Simulation summary

DFT (r2SCAN) gives Ac1 Ni1 Sn2 (Cmcm, orthorhombic) a mean Bader basin volume (Ac) of 26.7 Å³, a mean Bader basin volume (Ni) of 17.2 Å³ and a mean Bader basin volume (Sn) of 27.9 Å³.